| formula | symmetry | case | theory | remark | result |
|---|---|---|---|---|---|
| α-quartz GeO<sub>2</sub> | P3<sub>1</sub>21, trigonal | P<sub>Ge</sub>–V<sub>O</sub>, charge -1, atom: P with 4 O at 1.48 to 1.59 Å, part of the defect | r2SCAN meta-GGA | the vacancy's electrons may be shared out unevenly | ground-state q<sub>Bader</sub>(P) 3.75 e |
| α-cristobalite SiO<sub>2</sub>(101) surface with 4.9 single silanol groups per nm² | - | band of the O-H stretch of weakly hydrogen-bonded OH bonded to Si (2 modes per cell) at the reacting site before the step O-HfCl3* + H2O2 → O-HfCl2(OOH)* + HCl (earlier: HfCl4 binds at O-H and loses Cl as HCl), 1.6 nm² cell | DFT (PBEsol) | not checked against measurements | per-cell infrared absorption intensity for light polarized normal to the surface 140 km/mol |
| stibnite Sb<sub>2</sub>S<sub>3</sub> | - | P<sub>Sb</sub> defect, on the 4c site with 6 S neighbours at a mean 2.84 Å | HSE06 hybrid DFT | a lower state may be missing; a charge may not be stable | lowest value of q among the stable charge states -2 e |
| bare CaO(100) | - | reaction CaCl2* + TMEDA(g) → CaCl2(TMEDA)* (TMEDA = tetramethylethylenediamine) at a top Ca atom (originally bonded to 5 O), 1.37 nm² cell | HSE06-D3(BJ)//r2SCAN+rVV10 | not checked against measurements; a state may be metastable | reaction energy of the ligand's uptake -0.92 eV |
| Ge–N bond cleavage in GeF<sub>3</sub>-NH<sub>2</sub> (a cluster model of an oxidized germanium nitride surface) by HF in aqueous solution | - | 3 further explicit waters, etchant at 1 mol/L, associative path | ωB97M-V/SMD//B3LYP-D4 | this method missed its lab check | relative electronic energy of the pre-reactive complex (separated reactants set to zero) -20.5 kJ mol⁻¹; electronic energy of intermediate 1 (adduct) referenced to the infinitely separated reactants -86.9 kJ mol⁻¹; TS2 electronic energy (2 × H transfer, vs. free reactants) -77.8 kJ mol⁻¹; E<sub>elec</sub> rel. to isolated reactants (2nd intermediate, adduct) -109.0 kJ mol⁻¹; electronic energy of transition state 3, where the germanium–oxygen bond forms, relative to infinitely separated reactants -106.3 kJ mol⁻¹; IM3 adduct electronic energy (vs. free reactants) -171.4 kJ mol⁻¹ |
| Nb<sub>2</sub>O<sub>5</sub> (amorphous) | - | reaction Nb-O + CH3OH → Nb-OCH3 + H-O of one molecule with one Nb-O bond, at one 1.83 Å bond picked as typical, with the attacked Nb bonded to 5 O, and the leaving O to 2 Nb at an angle of 136° to the bond | r2SCAN+rVV10 | barely checked against measurements; a learned potential made the glass; other bonds change too; probably about 0.2 eV too low, to judge by coupled cluster on molecules; the search is unsure in glasses with a metal; the attacked bond doesn't fully break; includes a lasting rearrangement of the glass; the search may have missed a lower form | barrier height ΔE‡ relative to the infinitely separated molecule and glass 0.55 eV |
| Mg diffusion along the Σ7 (321)[-111] symmetric tilt grain boundary in fcc Rh | - | - | r2SCAN meta-GGA | this method missed its lab check | segregation energy from the energetically most favorable site in bulk rhodium (negative if exothermic) -0.18 eV |
| the reaction Cu(P(CH3)3)(acac)* → Cu(acac)* + P(CH3)3* on Al-terminated θ-CuAl2(001) precovered with 2.7 CH3CH(CH2)CH3 per nm² | - | 1.83 nm² cell, acac: acetylacetonate | harmonic transition-state theory on optB88-vdW//rev-vdW-DF2 | the same calculation in rev-vdW-DF2 missed its lab check on clean surfaces' barriers; the saddle has no imaginary mode on a rigid slab; the surface itself rearranges; the search may have missed a lower arrangement of the layer; may be too fast, as any rise to the separated fragments isn't counted; further bonds break past the saddle | log10 of the unblocked reaction probability per gas-surface encounter at 300 °C (no blocking by the layer) 0.0 |